DFT results

| crystal | space group | system | method | remark | result | expt. |
|---|---|---|---|---|---|---|
| Zr₆PtSn | Pm3̄, cubic | - | DFT (r2SCAN) | - | crystal density 8.47 g/cc; ΔE vs. competing phases 22 meV/atom; E_coh 5.89 eV/atom; density of states at the Fermi energy 1.08 per eV per atom | - |
| Y₆Bi₁₇NiO₃₆ (1 1̄ 0) surface | P1, triclinic | - | DFT (r2SCAN) | perhaps lowered by a distortion | surface energy σ 0.40 J m⁻² | - |
| Ba₂Sc₂O₅ | Ima2, orthorhombic | - | hybrid DFT (HSE06) | - | calculated band gap 4.19 eV | - |
| CuPt-ordered GaAlAs₂ | - | - | hybrid DFT (HSE06) | - | energy cost of the most favourable interchange of two atoms of different species 0.01 eV | - |
| Zr15O29(TeO3) | P1 | - | PBE0 | - | calculated band gap 5.17 eV | - |
| FeB2 | Pnma | - | DFT (r2SCAN) | - | modulus of rigidity 255 GPa; Young modulus 608 GPa | - |
| Y₃Ni₆Ga₂ | Im3̄m, cubic | - | DFT (r2SCAN) | - | elongation of the Wulff polyhedron 1; flatness of the equilibrium crystal habit 1; average surface energy of the equilibrium crystal shape 1.502 J m⁻²; energy of formation of a 5 nm nanocrystal -0.336 eV/atom; ECS sphericity 0.94 | - |
| ZnTiTa₂O₈ (1 2 0) surface | P2, monoclinic | - | DFT (r2SCAN) | - | surface energy σ 1.27 J m⁻² | - |
| Zr₈H | P3m1, trigonal | spin-unpolarized | DFT (r2SCAN) | - | average volume per atom 21.3 Å3/atom | - |
| K₃Cu₃As₂ | R3̄m, rhombohedral | - | hybrid DFT (HSE06) | - | calculated smallest direct gap 2.03 eV; calculated SOC-corrected band gap 2.02 eV; crystal density 3.75 g/cc; ΔE vs. competing phases -45 meV/atom | - |
| ferroelectric LiTaO₃ | R3c, rhombohedral | - | hybrid DFT (HSE06) | - | calculated band gap 5.46 eV | band gap = 4.7 eV |
| CdGeSbAs | Cc | start: HSE06 | GW (G0W0@HSE06) | - | calculated band gap 0.30 eV | - |
| Hf₃Fe₈Al (0001) surface | R3m, rhombohedral | - | RPBE | - | adsorption energy of atomic hydrogen at the GGA-RPBE level -0.68 eV; CH₃ adsorption energy (RPBE) 0.17 eV; ΔE_H* − ΔE_CH₃* from RPBE -0.85 eV | - |
| Pd₅AuIn₃ (101̄0) surface | P6₃/mcm, hexagonal | - | DFT (r2SCAN) | - | molecular H₂O adsorption energy (DFT, r2SCAN) -0.38 eV | - |
| HfGa₂ (1 1 6) surface | I4₁/amd, tetragonal | - | DFT (r2SCAN) | - | vacuum work function 4.33 eV | - |
| TiAs | P6₃/mmc, hexagonal | - | DFT (r2SCAN) | - | modulus of rigidity 79 GPa; Young modulus 197 GPa | - |
| GdBiO₃ | R3̄, rhombohedral | U: 5, valence: 3 | r²SCAN+U, with Gd³⁺ and U = 5 eV | - | highest filled 4f level in r2SCAN+U -5.5 eV; position of the lowest unoccupied 4f level (r2SCAN+U) 6.4 eV | - |
| Rb₄AuI₃ | Cmmm, orthorhombic | - | r²SCANh | - | formation enthalpy -1.38 eV/atom | - |
| KF | Fm3̄m, cubic | - | r²SCAN+rVV10 | - | crystal density 2.63 g/cc; ΔE vs. competing phases -562 meV/atom; E_coh 3.86 eV/atom | density = 2.5 g/cm³ (NaCl structure), cohesive energy = 735 kJ/mol, or 3.81 eV per atom (atomization energy of the solid, per formula unit) |
| PdInSb | P42/mmc | - | DFT (r2SCAN) | - | magnetic moment per atom 0.00 μB per atom | - |
| CaB₄ (2 1 1) surface | P4/mbm, tetragonal | - | DFT (r2SCAN) | - | vacuum work function 4.01 eV | - |
| Y4Co4Ga | C2/m | (31-1) surface | DFT (r2SCAN) | - | surface energy σ 1.27 J m⁻² | - |
| Er₄Pd₃Cu | Im3̄m, cubic | - | DFT (r2SCAN) | - | crystal density 10.73 g/cc; ΔE vs. competing phases 27 meV/atom; density of states at the Fermi energy 0.59 per eV per atom | - |
| orthorhombic SrSnO₃ (1 2 1) surface | Pnma, orthorhombic | - | r²SCAN+rVV10 | - | surface energy σ 1.61 J m⁻² | - |